Relaxed structures from a DFT study of As on C's site next to interstitial H in C (Fd-3m)

They can include metastable forms and reference structures, such as a clean host or a free molecule. Learned potentials proposed many of the starting structures, and made any amorphous part.

A periodic cell (AsC215H), relaxed in HSE06:
217
Lattice="0 0 10.6793 0 -10.6793 0 10.6793 0 0" pbc="T T T"
C 4.143 -6.813 0.239
C 2.122 -4.792 0.342
C 0.44 -10.24 0.444
C 4.007 -10.242 0.438
C 7.574 -10.244 0.443
C 2.222 -8.469 0.442
C 5.824 -8.494 0.424
C 9.34 -8.461 0.443
C 0.428 -6.679 0.445
C 7.572 -6.677 0.438
C 5.799 -4.892 0.442
C 9.341 -4.893 0.443
C 0.425 -3.095 0.447
C 4.009 -3.097 0.445
C 7.571 -3.11 0.444
C 2.223 -1.332 0.443
C 5.791 -1.33 0.443
C 9.342 -1.332 0.445
C 3.111 -9.36 1.331
C 6.691 -9.361 1.327
C 10.214 -9.365 1.337
C 1.269 -7.613 1.349
C 4.944 -7.614 1.29
C 8.454 -7.568 1.333
C 6.69 -5.781 1.331
C 10.224 -5.785 1.335
C 1.306 -3.976 1.328
C 8.457 -4.001 1.335
C 4.944 -3.939 1.349
C 3.116 -2.215 1.335
C 6.695 -2.205 1.337
C 10.225 -2.215 1.335
C 1.331 -0.447 1.335
C 4.898 -0.444 1.333
C 8.457 -0.447 1.334
As 3.182 -5.852 1.402
C 2.218 -10.242 2.227
C 5.789 -10.237 2.223
C 9.335 -10.244 2.225
C 0.404 -8.494 2.227
C 3.997 -8.484 2.217
C 7.567 -8.459 2.223
H 4.007 -6.677 2.227
C 5.814 -6.667 2.217
C 9.337 -6.678 2.228
C 0.428 -4.895 2.229
C 7.572 -4.888 2.227
C 2.225 -3.097 2.229
C 5.824 -3.073 2.227
C 9.342 -3.11 2.226
C 0.44 -1.333 2.226
C 4.008 -1.328 2.228
C 7.574 -1.326 2.225
C 2.02 -6.813 2.363
C 4.143 -4.689 2.363
C 1.319 -9.363 3.123
C 4.893 -9.351 3.113
C 8.451 -9.348 3.116
C 6.681 -7.563 3.113
C 10.214 -7.574 3.124
C 8.454 -5.783 3.118
C 6.694 -3.989 3.123
C 10.228 -4.001 3.118
C 1.332 -2.219 3.118
C 4.904 -2.205 3.124
C 8.458 -2.219 3.118
C 3.113 -0.444 3.118
C 6.678 -0.441 3.116
C 10.229 -0.449 3.118
C 3.07 -7.614 3.164
C 1.269 -5.799 3.163
C 4.944 -5.74 3.164
C 3.129 -3.939 3.163
C 0.436 -10.244 4.009
C 4.003 -10.237 4.009
C 7.563 -10.233 4.005
C 2.204 -8.494 4.044
C 5.781 -8.451 4.001
C 9.334 -8.46 4.01
C 0.404 -6.677 4.044
C 3.997 -6.667 4.034
C 7.567 -6.673 4.009
C 2.222 -4.892 4.019
C 5.824 -4.874 4.044
C 9.34 -4.893 4.011
C 0.444 -3.114 4.006
C 4.007 -3.073 4.044
C 7.574 -3.106 4.009
C 2.223 -1.33 4.011
C 5.79 -1.325 4.01
C 9.344 -1.335 4.007
C 3.108 -9.361 4.911
C 6.672 -9.342 4.892
C 10.229 -9.348 4.898
C 1.319 -7.573 4.913
C 4.893 -7.563 4.901
C 8.451 -7.566 4.898
C 3.111 -5.781 4.91
C 6.691 -5.777 4.911
C 10.214 -5.787 4.915
C 1.332 -4.002 4.901
C 4.903 -3.989 4.913
C 8.457 -4.001 4.899
C 3.117 -2.205 4.915
C 6.678 -2.219 4.898
C 10.234 -2.224 4.897
C 1.331 -0.448 4.899
C 4.896 -0.441 4.898
C 8.454 -0.444 4.896
C 2.223 -10.244 5.794
C 5.785 -10.233 5.783
C 9.342 -10.236 5.786
C 0.436 -8.46 5.794
C 4.003 -8.459 5.787
C 7.563 -8.455 5.783
C 2.218 -6.677 5.792
C 5.789 -6.673 5.787
C 9.335 -6.675 5.794
C 0.44 -4.894 5.79
C 4.007 -4.888 5.792
C 7.574 -4.893 5.794
C 2.224 -3.11 5.79
C 5.79 -3.106 5.794
C 9.346 -3.113 5.787
C 0.443 -1.336 5.787
C 4.005 -1.326 5.794
C 7.566 -1.333 5.786
C 1.331 -9.349 6.677
C 4.896 -9.348 6.671
C 8.454 -9.346 6.673
C 3.113 -7.568 6.674
C 6.678 -7.566 6.671
C 10.229 -7.568 6.678
C 1.331 -5.785 6.677
C 4.898 -5.783 6.674
C 8.457 -5.784 6.677
C 3.115 -4.001 6.677
C 6.68 -4.001 6.677
C 10.233 -4.003 6.676
C 1.333 -2.224 6.676
C 4.898 -2.219 6.678
C 8.456 -2.224 6.675
C 3.114 -0.447 6.677
C 6.676 -0.444 6.673
C 10.233 -0.446 6.675
C 0.443 -10.237 7.566
C 4.005 -10.244 7.555
C 7.566 -10.236 7.562
C 2.223 -8.461 7.56
C 5.79 -8.46 7.554
C 9.344 -8.457 7.564
C 0.44 -6.676 7.562
C 4.008 -6.678 7.557
C 7.574 -6.675 7.555
C 2.223 -4.893 7.561
C 5.791 -4.893 7.56
C 9.342 -4.895 7.562
C 0.443 -3.113 7.563
C 4.007 -3.11 7.562
C 7.567 -3.113 7.566
C 2.225 -1.332 7.562
C 5.787 -1.335 7.564
C 9.345 -1.335 7.565
C 3.117 -9.365 8.434
C 6.678 -9.348 8.448
C 1.332 -7.568 8.448
C 4.904 -7.574 8.434
C 8.458 -7.568 8.449
C 3.116 -5.785 8.444
C 6.695 -5.787 8.434
C 10.225 -5.785 8.444
C 1.332 -4.002 8.447
C 4.898 -4.001 8.448
C 3.115 -2.215 8.444
C 4.898 -0.449 8.449
C 10.234 -9.347 8.454
C 8.456 -4.003 8.453
C 6.677 -2.224 8.454
C 10.234 -2.225 8.454
C 1.333 -0.447 8.453
C 8.456 -0.446 8.453
C 2.224 -10.24 9.339
C 5.79 -10.244 9.335
C 9.346 -10.237 9.343
C 0.444 -8.457 9.343
C 4.007 -8.494 9.303
C 7.574 -8.46 9.335
C 2.225 -6.679 9.327
C 5.824 -6.677 9.303
C 9.342 -6.676 9.339
C 0.425 -4.897 9.324
C 4.009 -4.895 9.327
C 7.571 -4.894 9.339
C 2.228 -3.095 9.324
C 5.787 -3.114 9.343
C 9.343 -3.113 9.342
C 0.443 -1.334 9.342
C 4.007 -1.333 9.339
C 7.567 -1.336 9.343
C 1.332 -9.351 10.231
C 4.903 -9.363 10.219
C 8.457 -9.349 10.23
C 3.129 -7.613 10.168
C 6.694 -7.573 10.219
C 10.228 -7.568 10.231
C 1.306 -5.778 10.205
C 4.943 -5.799 10.168
C 8.457 -5.785 10.23
C 3.109 -3.976 10.205
C 6.681 -4.002 10.231
C 10.228 -4.002 10.231
C 1.332 -2.218 10.231
C 4.898 -2.219 10.231
C 8.456 -2.224 10.232
C 3.115 -0.447 10.23
C 6.679 -0.448 10.23
C 10.233 -0.447 10.232

A periodic cell (AsC215H, charge +1, net moment 1 μB), relaxed in HSE06:
217
Lattice="0 0 10.6793 0 -10.6793 0 10.6793 0 0" pbc="T T T"
C 4.116 -6.796 0.304
C 0.436 -10.24 0.443
C 4.007 -10.234 0.443
C 7.565 -10.24 0.443
C 2.217 -8.475 0.439
C 5.806 -8.477 0.439
C 9.317 -8.48 0.439
C 0.387 -6.734 0.421
C 7.564 -6.676 0.441
C 5.799 -4.889 0.447
C 9.341 -4.897 0.44
C 7.57 -3.11 0.445
C 2.226 -1.319 0.448
C 5.803 -1.314 0.446
C 9.336 -1.328 0.445
C 2.286 -4.501 0.508
C 0.425 -3.076 0.451
C 4.054 -3.043 0.451
C 3.111 -9.351 1.333
C 6.684 -9.352 1.332
C 10.212 -9.363 1.334
C 1.281 -7.618 1.334
C 4.927 -7.599 1.321
C 8.449 -7.568 1.331
As 3.127 -5.77 1.349
C 6.683 -5.781 1.335
C 10.232 -5.785 1.32
C 8.457 -4.002 1.334
C 6.694 -2.205 1.338
C 10.219 -2.205 1.335
C 1.331 -0.439 1.337
C 4.903 -0.433 1.338
C 8.452 -0.443 1.335
C 1.317 -3.876 1.39
C 4.949 -3.949 1.351
C 3.129 -2.184 1.35
C 2.221 -10.234 2.229
C 5.789 -10.229 2.226
C 9.334 -10.24 2.226
C 0.411 -8.486 2.225
C 4 -8.462 2.222
C 7.564 -8.455 2.224
C 5.796 -6.668 2.225
C 9.342 -6.675 2.222
C 0.446 -4.883 2.222
C 7.571 -4.89 2.227
C 5.821 -3.079 2.234
C 9.343 -3.108 2.225
C 0.44 -1.322 2.232
C 4.014 -1.311 2.236
C 7.572 -1.326 2.227
C 2.082 -6.796 2.337
C 2.229 -3.043 2.276
C 4.149 -4.761 2.371
C 1.325 -9.355 3.12
C 4.895 -9.342 3.117
C 8.449 -9.345 3.115
C 3.099 -7.599 3.149
C 6.676 -7.563 3.115
C 10.219 -7.57 3.116
C 8.455 -5.783 3.114
C 6.692 -3.994 3.125
C 10.232 -3.998 3.116
C 1.336 -2.189 3.146
C 4.905 -2.204 3.126
C 8.457 -2.219 3.118
C 3.116 -0.433 3.125
C 6.677 -0.439 3.118
C 10.228 -0.443 3.118
C 1.29 -5.789 3.154
C 4.947 -5.764 3.168
C 3.129 -3.949 3.171
C 0.438 -10.238 4.009
C 4.005 -10.229 4.011
C 7.563 -10.232 4.006
C 2.218 -8.477 4.028
C 5.783 -8.45 4.004
C 9.335 -8.458 4.005
C 0.414 -6.675 4.028
C 4.003 -6.668 4.017
C 7.565 -6.673 4.006
C 2.225 -4.889 4.021
C 5.818 -4.887 4.04
C 9.342 -4.891 4.006
C 0.445 -3.106 4.011
C 4.012 -3.079 4.042
C 7.572 -3.107 4.011
C 2.224 -1.314 4.025
C 5.79 -1.324 4.012
C 9.344 -1.333 4.007
C 3.111 -9.352 4.906
C 6.672 -9.343 4.894
C 10.227 -9.347 4.892
C 1.325 -7.569 4.902
C 4.893 -7.563 4.898
C 8.448 -7.567 4.892
C 3.113 -5.781 4.904
C 6.687 -5.78 4.909
C 10.217 -5.785 4.905
C 1.331 -3.999 4.902
C 4.903 -3.994 4.913
C 8.456 -4.001 4.897
C 3.117 -2.205 4.916
C 6.677 -2.22 4.899
C 10.232 -2.223 4.898
C 1.332 -0.441 4.903
C 4.896 -0.439 4.899
C 8.452 -0.444 4.895
C 2.221 -10.24 5.787
C 5.784 -10.232 5.784
C 9.34 -10.237 5.783
C 0.435 -8.462 5.781
C 4.003 -8.455 5.785
C 7.56 -8.455 5.781
C 2.219 -6.676 5.786
C 5.784 -6.673 5.787
C 9.331 -6.677 5.782
C 0.438 -4.894 5.786
C 4.005 -4.89 5.792
C 7.566 -4.893 5.788
C 2.224 -3.11 5.792
C 5.789 -3.107 5.794
C 9.344 -3.113 5.786
C 0.442 -1.336 5.788
C 4.006 -1.326 5.794
C 7.565 -1.333 5.786
C 1.328 -9.358 6.663
C 4.893 -9.345 6.671
C 8.449 -9.348 6.67
C 3.109 -7.568 6.671
C 6.67 -7.567 6.67
C 10.222 -7.573 6.663
C 1.327 -5.788 6.67
C 4.892 -5.783 6.677
C 8.442 -5.786 6.664
C 3.113 -4.002 6.679
C 6.676 -4.001 6.677
C 10.228 -4.006 6.673
C 1.332 -2.225 6.678
C 4.896 -2.219 6.679
C 8.453 -2.225 6.675
C 3.113 -0.443 6.673
C 6.673 -0.444 6.674
C 10.23 -0.45 6.673
C 2.217 -8.48 7.538
C 0.428 -6.689 7.54
C 9.32 -4.899 7.542
C 0.438 -10.242 7.558
C 4.004 -10.24 7.556
C 7.562 -10.237 7.562
C 5.783 -8.458 7.557
C 9.336 -8.461 7.557
C 4 -6.675 7.563
C 7.56 -6.677 7.553
C 2.219 -4.897 7.563
C 5.784 -4.891 7.563
C 0.442 -3.119 7.567
C 4.003 -3.108 7.564
C 7.564 -3.113 7.565
C 2.223 -1.328 7.558
C 5.786 -1.333 7.565
C 9.342 -1.338 7.564
C 3.112 -9.363 8.434
C 10.223 -9.358 8.445
C 6.671 -9.347 8.449
C 1.322 -7.612 8.407
C 4.895 -7.57 8.441
C 8.441 -7.573 8.443
C 6.683 -5.785 8.439
C 10.185 -5.795 8.407
C 8.451 -4.006 8.45
C 3.113 -2.205 8.441
C 1.33 -0.446 8.449
C 4.897 -0.443 8.45
C 3.098 -5.785 8.454
C 1.332 -4.017 8.454
C 4.894 -3.998 8.454
C 6.677 -2.223 8.453
C 10.233 -2.228 8.455
C 8.451 -0.45 8.451
C 2.221 -10.24 9.337
C 5.787 -10.238 9.339
C 9.336 -10.242 9.339
C 0.428 -8.48 9.329
C 4.003 -8.486 9.312
C 7.559 -8.462 9.336
C 2.2 -6.734 9.288
C 5.807 -6.675 9.315
C 9.319 -6.689 9.329
C 0.385 -4.935 9.286
C 4 -4.883 9.347
C 7.565 -4.894 9.339
C 2.229 -3.076 9.326
C 5.79 -3.106 9.346
C 9.345 -3.119 9.343
C 0.44 -1.33 9.341
C 4.01 -1.322 9.341
C 7.566 -1.336 9.343
C 1.11 -6.032 10.011
C 1.325 -9.358 10.226
C 4.898 -9.355 10.226
C 8.441 -9.358 10.229
C 3.112 -7.618 10.182
C 6.681 -7.569 10.226
C 10.185 -7.612 10.223
C 4.932 -5.789 10.191
C 8.449 -5.788 10.228
C 6.68 -3.999 10.232
C 10.233 -4.017 10.233
C 3.168 -3.876 10.218
C 1.331 -2.204 10.232
C 4.924 -2.189 10.237
C 8.456 -2.225 10.233
C 3.116 -0.439 10.232
C 6.682 -0.441 10.233
C 10.227 -0.446 10.231
H 1.663 -5.149 10.564

A periodic cell (AsC215H, charge +2), relaxed in HSE06:
217
Lattice="0 0 10.6793 0 -10.6793 0 10.6793 0 0" pbc="T T T"
C 4.138 -6.807 0.304
C 0.442 -10.24 0.444
C 4.011 -10.239 0.442
C 7.572 -10.241 0.443
C 2.226 -8.475 0.442
C 5.816 -8.484 0.439
C 9.338 -8.465 0.444
C 0.421 -6.699 0.45
C 7.57 -6.679 0.441
C 5.803 -4.893 0.443
C 9.337 -4.895 0.442
C 2.182 -4.689 0.385
C 4.026 -3.083 0.449
C 7.57 -3.11 0.443
C 2.228 -1.325 0.444
C 5.796 -1.327 0.444
C 9.339 -1.327 0.444
C 0.421 -3.071 0.453
C 3.118 -9.356 1.334
C 6.691 -9.358 1.333
C 10.22 -9.362 1.335
C 1.291 -7.62 1.346
C 4.941 -7.61 1.323
C 8.456 -7.568 1.333
C 6.687 -5.785 1.334
C 10.229 -5.782 1.333
C 4.945 -3.958 1.344
C 8.455 -4.001 1.335
C 3.124 -2.205 1.339
C 6.692 -2.21 1.336
C 10.218 -2.205 1.338
C 1.334 -0.443 1.336
C 4.903 -0.442 1.335
C 8.455 -0.445 1.335
As 3.134 -5.817 1.356
C 1.304 -3.923 1.375
C 2.225 -10.239 2.228
C 5.792 -10.236 2.225
C 9.339 -10.241 2.225
C 0.415 -8.489 2.229
C 4.007 -8.47 2.224
C 7.57 -8.458 2.224
C 5.801 -6.675 2.223
C 9.342 -6.678 2.227
C 0.437 -4.892 2.234
C 7.572 -4.892 2.227
C 2.236 -3.077 2.249
C 5.818 -3.084 2.229
C 9.342 -3.11 2.226
C 0.443 -1.327 2.228
C 4.014 -1.324 2.23
C 7.573 -1.328 2.225
C 2.085 -6.81 2.357
C 4.135 -4.758 2.352
C 1.33 -9.359 3.122
C 4.9 -9.349 3.117
C 8.454 -9.348 3.116
C 6.681 -7.567 3.116
C 10.223 -7.572 3.12
C 8.457 -5.784 3.116
C 6.691 -3.998 3.121
C 10.23 -3.999 3.121
C 1.335 -2.208 3.129
C 4.906 -2.21 3.122
C 8.457 -2.221 3.117
C 3.118 -0.442 3.12
C 6.68 -0.443 3.117
C 10.232 -0.445 3.118
C 3.106 -7.611 3.159
C 1.292 -5.795 3.162
C 4.94 -5.774 3.157
C 3.129 -3.957 3.164
C 0.442 -10.24 4.009
C 4.008 -10.236 4.009
C 7.566 -10.235 4.005
C 2.222 -8.485 4.033
C 5.788 -8.455 4.004
C 9.339 -8.46 4.007
C 0.416 -6.68 4.034
C 4.006 -6.675 4.018
C 7.569 -6.676 4.006
C 2.227 -4.893 4.021
C 5.815 -4.89 4.032
C 9.342 -4.894 4.008
C 0.446 -3.111 4.009
C 4.014 -3.084 4.036
C 7.572 -3.11 4.009
C 2.228 -1.325 4.014
C 5.792 -1.328 4.009
C 9.346 -1.335 4.006
C 3.116 -9.358 4.908
C 6.677 -9.346 4.894
C 10.233 -9.348 4.895
C 1.33 -7.573 4.906
C 4.899 -7.568 4.898
C 8.453 -7.568 4.895
C 3.117 -5.785 4.904
C 6.689 -5.784 4.905
C 10.221 -5.787 4.907
C 1.334 -4.001 4.9
C 4.905 -3.998 4.908
C 8.457 -4.002 4.896
C 3.119 -2.209 4.91
C 6.68 -2.222 4.897
C 10.234 -2.223 4.896
C 1.335 -0.444 4.9
C 4.9 -0.443 4.897
C 8.456 -0.445 4.895
C 2.226 -10.24 5.791
C 5.788 -10.235 5.783
C 9.344 -10.237 5.784
C 0.441 -8.462 5.787
C 4.008 -8.459 5.786
C 7.566 -8.457 5.782
C 2.224 -6.679 5.787
C 5.79 -6.676 5.785
C 9.337 -6.677 5.786
C 0.442 -4.895 5.785
C 4.01 -4.892 5.788
C 7.57 -4.894 5.786
C 2.227 -3.11 5.787
C 5.792 -3.11 5.79
C 9.345 -3.113 5.783
C 0.445 -1.335 5.785
C 4.009 -1.328 5.791
C 7.568 -1.334 5.785
C 1.334 -9.35 6.673
C 4.899 -9.348 6.671
C 8.455 -9.348 6.672
C 3.117 -7.568 6.672
C 6.678 -7.568 6.67
C 10.23 -7.572 6.669
C 1.333 -5.787 6.669
C 4.9 -5.784 6.672
C 8.45 -5.787 6.667
C 3.119 -4.002 6.672
C 6.68 -4.002 6.674
C 10.231 -4.004 6.669
C 1.335 -2.222 6.672
C 4.9 -2.221 6.675
C 8.456 -2.224 6.673
C 3.117 -0.445 6.674
C 6.678 -0.445 6.673
C 10.235 -0.446 6.673
C 0.439 -6.683 7.549
C 9.33 -4.896 7.547
C 0.445 -10.237 7.562
C 4.008 -10.242 7.556
C 7.567 -10.237 7.561
C 2.227 -8.463 7.556
C 5.791 -8.46 7.556
C 9.344 -8.46 7.561
C 4.011 -6.678 7.557
C 7.569 -6.677 7.554
C 2.226 -4.895 7.553
C 5.792 -4.894 7.559
C 0.441 -3.111 7.555
C 4.009 -3.111 7.559
C 7.566 -3.113 7.562
C 2.226 -1.329 7.557
C 5.789 -1.335 7.563
C 9.345 -1.334 7.561
C 3.119 -9.361 8.438
C 10.233 -9.35 8.449
C 6.678 -9.349 8.449
C 1.329 -7.579 8.438
C 4.904 -7.572 8.439
C 8.452 -7.573 8.446
C 3.121 -5.781 8.441
C 6.69 -5.787 8.437
C 10.2 -5.801 8.417
C 1.333 -4.004 8.43
C 4.903 -4 8.447
C 8.453 -4.004 8.448
C 3.117 -2.21 8.438
C 1.335 -0.445 8.45
C 4.9 -0.446 8.449
C 6.679 -2.223 8.452
C 10.235 -2.222 8.45
C 8.456 -0.446 8.451
C 2.227 -10.24 9.338
C 5.792 -10.241 9.338
C 9.345 -10.237 9.341
C 0.443 -8.464 9.339
C 4.013 -8.488 9.311
C 7.569 -8.462 9.337
C 2.242 -6.692 9.314
C 5.817 -6.679 9.313
C 9.333 -6.684 9.335
C 0.382 -4.906 9.263
C 4.016 -4.893 9.329
C 7.569 -4.895 9.338
C 2.227 -3.083 9.317
C 5.791 -3.112 9.342
C 9.339 -3.108 9.335
C 0.443 -1.329 9.339
C 4.009 -1.33 9.339
C 7.567 -1.335 9.341
C 1.253 -5.888 10.142
C 1.333 -9.354 10.229
C 4.904 -9.359 10.226
C 8.455 -9.351 10.23
C 3.131 -7.617 10.187
C 6.689 -7.572 10.226
C 10.219 -7.582 10.224
C 4.944 -5.794 10.188
C 8.453 -5.788 10.229
C 6.683 -4.001 10.23
C 10.21 -3.998 10.229
C 3.14 -3.938 10.192
C 1.333 -2.207 10.23
C 4.908 -2.211 10.23
C 8.455 -2.221 10.232
C 3.119 -0.444 10.231
C 6.682 -0.445 10.231
C 10.233 -0.444 10.231
H 1.197 -4.708 10.462

A periodic cell (AsC215H, charge +1, net moment 1 μB), relaxed in HSE06:
217
Lattice="0 0 10.6793 0 -10.6793 0 10.6793 0 0" pbc="T T T"
C 4.137 -6.807 0.281
C 2.096 -4.766 0.314
C 0.44 -10.239 0.443
C 4.008 -10.243 0.438
C 7.573 -10.243 0.442
C 2.223 -8.47 0.442
C 5.824 -8.494 0.428
C 9.341 -8.46 0.442
C 0.428 -6.677 0.442
C 7.573 -6.678 0.438
C 5.8 -4.893 0.442
C 9.34 -4.892 0.441
C 0.418 -3.087 0.441
C 4.007 -3.098 0.442
C 7.57 -3.11 0.443
C 2.223 -1.331 0.441
C 5.79 -1.332 0.442
C 9.34 -1.33 0.443
C 3.111 -9.362 1.33
C 6.692 -9.362 1.33
C 10.218 -9.362 1.335
C 1.282 -7.611 1.344
C 4.95 -7.619 1.299
C 8.456 -7.568 1.333
As 3.122 -5.792 1.341
C 6.692 -5.781 1.33
C 10.224 -5.785 1.333
C 1.293 -3.963 1.324
C 4.941 -3.951 1.344
C 8.457 -4.001 1.334
C 3.115 -2.215 1.333
C 6.692 -2.209 1.335
C 10.221 -2.212 1.333
C 1.331 -0.447 1.334
C 4.898 -0.446 1.333
C 8.456 -0.447 1.333
C 2.22 -10.243 2.226
C 5.791 -10.24 2.223
C 9.338 -10.243 2.224
C 0.411 -8.488 2.227
C 4.002 -8.494 2.22
C 7.57 -8.461 2.223
C 5.825 -6.672 2.22
C 9.339 -6.678 2.226
C 0.428 -4.894 2.225
C 7.573 -4.889 2.226
C 2.224 -3.098 2.225
C 5.818 -3.081 2.227
C 9.342 -3.11 2.225
C 0.44 -1.333 2.225
C 4.008 -1.33 2.226
C 7.573 -1.328 2.224
H 4.059 -6.729 2.278
C 2.063 -6.807 2.356
C 4.137 -4.733 2.356
C 1.323 -9.362 3.121
C 4.898 -9.355 3.117
C 8.454 -9.349 3.116
C 6.686 -7.568 3.117
C 10.219 -7.573 3.121
C 8.456 -5.784 3.117
C 6.693 -3.993 3.121
C 10.229 -4.001 3.117
C 1.331 -2.219 3.117
C 4.903 -2.209 3.121
C 8.458 -2.221 3.116
C 3.114 -0.446 3.117
C 6.679 -0.444 3.116
C 10.23 -0.448 3.116
C 3.08 -7.619 3.168
C 1.282 -5.795 3.16
C 4.95 -5.75 3.168
C 3.125 -3.951 3.16
C 0.438 -10.243 4.009
C 4.004 -10.24 4.009
C 7.565 -10.235 4.005
C 2.209 -8.494 4.042
C 5.785 -8.455 4.003
C 9.338 -8.46 4.008
C 0.411 -6.678 4.037
C 4.002 -6.672 4.043
C 7.57 -6.674 4.009
C 2.223 -4.893 4.019
C 5.824 -4.879 4.042
C 9.341 -4.894 4.009
C 0.444 -3.114 4.005
C 4.009 -3.081 4.037
C 7.573 -3.108 4.009
C 2.224 -1.332 4.009
C 5.79 -1.328 4.008
C 9.345 -1.335 4.006
C 3.111 -9.362 4.911
C 6.675 -9.345 4.894
C 10.231 -9.348 4.897
C 1.323 -7.573 4.911
C 4.898 -7.568 4.904
C 8.454 -7.567 4.898
C 3.111 -5.781 4.911
C 6.692 -5.781 4.911
C 10.218 -5.786 4.91
C 1.332 -4.002 4.9
C 4.903 -3.993 4.911
C 8.457 -4.002 4.898
C 3.116 -2.209 4.91
C 6.678 -2.221 4.897
C 10.234 -2.224 4.895
C 1.332 -0.448 4.898
C 4.897 -0.444 4.898
C 8.455 -0.445 4.895
C 2.223 -10.243 5.792
C 5.786 -10.235 5.783
C 9.343 -10.236 5.785
C 0.438 -8.46 5.792
C 4.004 -8.461 5.789
C 7.565 -8.456 5.783
C 2.22 -6.678 5.792
C 5.791 -6.674 5.789
C 9.338 -6.676 5.791
C 0.44 -4.894 5.788
C 4.008 -4.889 5.792
C 7.573 -4.893 5.792
C 2.224 -3.11 5.788
C 5.79 -3.108 5.792
C 9.345 -3.113 5.784
C 0.443 -1.336 5.784
C 4.006 -1.328 5.791
C 7.566 -1.334 5.785
C 1.332 -9.349 6.676
C 4.897 -9.349 6.672
C 8.455 -9.346 6.673
C 3.114 -7.568 6.674
C 6.679 -7.567 6.672
C 10.23 -7.568 6.676
C 1.331 -5.785 6.675
C 4.898 -5.784 6.674
C 8.456 -5.785 6.675
C 3.115 -4.001 6.675
C 6.679 -4.002 6.676
C 10.232 -4.003 6.673
C 1.333 -2.223 6.673
C 4.898 -2.221 6.676
C 8.455 -2.224 6.674
C 3.115 -0.447 6.675
C 6.677 -0.445 6.673
C 10.233 -0.446 6.674
C 0.443 -10.236 7.564
C 4.006 -10.243 7.556
C 7.566 -10.236 7.561
C 2.224 -8.46 7.56
C 5.79 -8.46 7.556
C 9.345 -8.457 7.563
C 0.44 -6.676 7.56
C 4.008 -6.678 7.558
C 7.573 -6.676 7.556
C 2.223 -4.892 7.559
C 5.79 -4.894 7.56
C 9.34 -4.894 7.558
C 0.441 -3.111 7.559
C 4.006 -3.11 7.56
C 7.566 -3.113 7.564
C 2.224 -1.33 7.558
C 5.787 -1.335 7.563
C 9.344 -1.335 7.562
C 3.116 -9.362 8.437
C 6.678 -9.348 8.449
C 1.331 -7.568 8.447
C 4.903 -7.573 8.437
C 8.458 -7.568 8.449
C 3.115 -5.785 8.443
C 6.692 -5.786 8.437
C 10.221 -5.784 8.44
C 1.329 -3.999 8.441
C 4.898 -4.001 8.447
C 3.114 -2.212 8.44
C 4.898 -0.448 8.449
C 10.234 -9.347 8.452
C 8.455 -4.003 8.45
C 6.677 -2.224 8.452
C 10.233 -2.223 8.451
C 1.333 -0.445 8.45
C 8.455 -0.446 8.452
C 2.224 -10.239 9.338
C 5.79 -10.243 9.336
C 9.345 -10.236 9.341
C 0.444 -8.457 9.342
C 4.009 -8.488 9.309
C 7.573 -8.46 9.336
C 2.224 -6.677 9.326
C 5.818 -6.678 9.309
C 9.342 -6.676 9.338
C 0.418 -4.893 9.315
C 4.007 -4.894 9.326
C 7.57 -4.894 9.338
C 2.223 -3.087 9.315
C 5.787 -3.114 9.342
C 9.34 -3.111 9.339
C 0.441 -1.331 9.339
C 4.006 -1.333 9.338
C 7.566 -1.336 9.341
C 1.332 -9.351 10.23
C 4.903 -9.362 10.221
C 8.457 -9.349 10.23
C 3.125 -7.611 10.179
C 6.693 -7.573 10.221
C 10.229 -7.568 10.229
C 1.293 -5.776 10.191
C 4.941 -5.795 10.179
C 8.457 -5.785 10.229
C 3.106 -3.963 10.191
C 6.681 -4.002 10.23
C 10.223 -3.999 10.227
C 1.329 -2.214 10.227
C 4.898 -2.219 10.229
C 8.455 -2.223 10.23
C 3.115 -0.447 10.229
C 6.679 -0.448 10.23
C 10.232 -0.445 10.23
